When one impact of a neutral 25 eV Kr atom on Si(100)-(2×1), with one Br on each dimer atom (incident along the normal, aimed at a point 0.1 Å from the highest Si atom, on a line that passes 0.77 Å from Br 2.1 Å above the top and 0.10 Å from Si at the top, slab at 0 K, depths below the host's highest atom, negative above it) is calculated with r²SCAN molecular dynamics (remark: one trajectory, not a mean), the depth of the projectile (at 1.3 fs) is -6.00 Å, the depth of the projectile (at 9.8 fs) is -5.35 Å, the depth of the projectile (at 18.4 fs) is -4.70 Å, the depth of the projectile (at 27.3 fs) is -4.06 Å, the depth of the projectile (at 38.4 fs) is -3.45 Å and the depth of the projectile (at 41.3 fs) is -3.34 Å.